DFT results

1. AlReO4 (I41md): r2SCAN ΔHf -2.31 eV/atom
2. Mg5B4 (P-6m2): r2SCAN ΔHf -0.12 eV/atom
3. RhAu3Sb2 (P1): r2SCAN+rVV10 ΔHf -0.20 eV/atom
4. Ga4O3 (C2/m): r2SCAN ΔHf -1.43 eV/atom
5. FeAlB (Cmcm): r2SCAN ΔHf -0.18 eV/atom
6. Fe2Nb4O13 (P-1): r2SCAN+U+rVV10 ΔHf -2.64 eV/atom
7. HgBH3Te (I-4): r2SCAN+rVV10 ΔHf 0.00 eV/atom
8. SbB2O3F3 (C2): r2SCAN+rVV10 ΔHf -2.52 eV/atom
9. Zn3O2Se (P-62m): r2SCAN+rVV10 ΔHf -1.16 eV/atom
10. Co4Sn5 (P2/m): r2SCAN ΔHf 0.06 eV/atom
11. V4Si (C2/c): r2SCAN ΔHf -0.42 eV/atom
12. VPd2Au (I4/mmm): LDA ΔHf -0.23 eV/atom
13. TiRuS3 (Pc): r2SCAN+rVV10 ΔHf -1.15 eV/atom
14. ordered In0.5Al0.5Se (I4/mcm): r2SCAN+rVV10 ΔHf -0.78 eV/atom
15. BaIr2Al2 (I4/mmm): r2SCAN ΔHf -0.64 eV/atom
16. V2O5 (P4/nmm): r2SCAN+rVV10 ΔHf -2.50 eV/atom [measured: V2O5 (Pmmn): formation enthalpy -370.6 kcal/mol (298.15 K)]